Computed values

## 3C-SiC (F-43m, #216), carbon-on-silicon antisite complexed with a carbon-on-silicon antisite, 3C polytype, charge +2, Cs symmetry, atom: the defect's C with the shorter distance to its nearest C, with 3 C as neighbours
r2SCAN results
remark: the structure may be metastable in r2SCAN
on-site force constant (stiffest axis, with all other atoms held): 35.3 eV/Å²
on-site force constant (middle axis, with all other atoms held): 24.4 eV/Å²
on-site force constant (softest axis, with all other atoms held): 9.21 eV/Å²

## MgO (Fm-3m), B on Mg's site next to F on O's site, charge +2, Cs symmetry, atom: the defect's B, with 3 O and 3 Mg as neighbours
r2SCAN results
on-site force constant (stiffest axis, with all other atoms held): 42.6 eV/Å²
on-site force constant (middle axis, with all other atoms held): 40.8 eV/Å²
on-site force constant (softest axis, with all other atoms held): 17.5 eV/Å²